DFT results

Al3AgAsPTe2 (space group #24); PET-OMat-S (machine-learned potential); volume 26.4 Å³ per atom
Zr5HfN6 (space group #187), neutral vacancy on the N sublattice (VN) (site 1 of 3), 48-site supercell, all Δμ = 0 relative to the elemental phases; r2SCAN+D3(BJ)-ATM; formation energy 3.83 eV
TiGa (space group P-1), neutral H interstitial, 32-atom cell, Ti-rich; HSE06 (remark: doubtful: it includes the strain energy of another functional's geometry); formation energy -0.59 eV
MgBaO2(010) surface (space group #62), 8.7 Å thick; BEEF-vdW; ionization energy 3.95 eV
AlLiSi2O6(001) surface (space group #15), 7.4 Å thick; HSE06; mean distance to the nearest neighbour 1.656 Å; distance between the film's outermost nuclei 6.864 Å; shortest distance between two atoms 1.545 Å
Cu3BaO4 (space group #65); r2SCAN; density of states within about 0.4 eV of the Fermi level 0.360 states/eV per atom; largest spin moment on one atom 0.000 μB
ecandrewsite (zinc metatitanate), (10-11)-oriented surface, 4.2 Å thick; HISS; theoretical band gap 5.51 eV; vs experiment: bulk ZnTiO3 (R-3): band gap = 3.1 eV
CrInS3 (space group #36), two-dimensional (2D) nanosheet, 2L; HSE12s; largest spin moment on one atom 3.061 μB
Ca4SrBaP2Sb2 (space group #107); LAK; formation energy -1.13 eV per atom
LuLiRb2Cl6 (space group #225), Se atom occupying a Cl lattice site (SeCl), 16.7% Se doping; r2SCAN; net spin moment of the cell 1 μB
PbCa2Br6, neutral vacancy on the Br sublattice (VBr) (next to 1 Ca and 2 Pb) in a sheet, supercell of 27 atoms; r2SCAN; net spin moment of the cell 1 μB; largest spin moment on one atom 0.185 μB
VMo2CrN4 (space group P3m1); PBEsol; volume 9.0 Å³ per atom
Cu5Ni5Sc2 (space group #47), neutral native Sc interstitial (Sc_i), supercell of 24 atoms; r2SCAN; largest shift of a host atom 0.634 Å
Cu6Ba2P3(10-10) surface (space group #189), 13.3 Å thick; r2SCAN; theoretical band gap 0.00 eV
GaAlSc8Y2N12 (space group #8); PET-OMat-S+D3(BJ) (machine-learned potential); transverse speed of sound in a polycrystal 5.154 km/s; elastic Debye temperature 756.7 K
MgNiSi (space group Pnma), (010) surface, 4.0 Å film; HSE06; work function 3.68 eV
Rh (rhodium); LDA+U; density of states within about 0.4 eV of the Fermi level 1.369 states/eV per atom
NbTa2O6 (space group #136); r2SCAN; density of states within about 0.4 eV of the Fermi level 0.285 states/eV per atom
PNO (space group #145), C atom occupying a N lattice site (CN), 16.7% C doping; HISS; theoretical widest gap near the Fermi level 3.288 eV; theoretical gap between filled and empty levels 2.788 eV; net spin moment of the cell 1 μB; largest spin moment on one atom 0.434 μB
Au3K3As2 (space group #166), neutral vacancy on the K sublattice (VK) (14-fold site), 32-site supercell, all Δμ = 0 relative to the elemental phases; SevenNet-l3i5 (machine-learned potential); formation energy 0.88 eV
AgAl (space group P21/m), neutral Al-on-Ag antisite (site 1 of 2), 32-atom cell; PBEsol; density of states within about 0.4 eV of the Fermi level 0.241 states/eV per atom
InSbGeTe4, Ni atom occupying an In lattice site (NiIn) in a sheet, 1 out of 4; r2SCAN; largest spin moment on one atom 0.753 μB
Hf2N2Se (space group #194); PBEsol; electron effective mass 0.42 electron masses
Cu6Au5Ni (space group #65); HSE06; density of states within about 0.4 eV of the Fermi level 0.207 states/eV per atom
Ni6Pt5V(001) surface (space group #71), 5.6 Å thick; MGGAC (remark: doubtful); theoretical band gap 0.00 eV
Hf3AuGa3 (space group C2/m); PET-OMat-S (machine-learned potential); formation energy -0.49 eV per atom
Fe2Co2PtNi (space group P-3m1), (10-10) surface, 14.0 Å film; HISS (remark: doubtful: the cells may be in different spin or electronic states, so their differences needn't come from the stated change); density of states within about 0.2 eV of the Fermi level 0.168 states/eV per atom; spin polarisation near the Fermi level 47.83 %
ZnBa2(101) surface (space group #140), 5.5 Å thick; optPBE-vdW; work function 2.52 eV
Sn2CaSb (space group #123), neutral Sb-on-Sn antisite defect (SbSn), 32-site supercell, all Δμ = 0 relative to the elemental phases; LDA (remark: doubtful: it includes the strain energy of another functional's geometry); formation energy -0.03 eV
YB2C2 (space group #127), neutral vacancy on the Y sublattice (VY), 40-site supercell, all Δμ = 0 relative to the elemental phases; SevenNet-0 (machine-learned potential); formation energy 2.75 eV
LaRuIrP2 (space group P4/nmm); r2SCAN+SOC; density of states within about 0.2 eV of the Fermi level 0.323 states/eV per atom
RuAgO3 (space group Pmmm), neutral O interstitial, 30-atom cell; PBEsol; density of states within about 0.4 eV of the Fermi level 0.543 states/eV per atom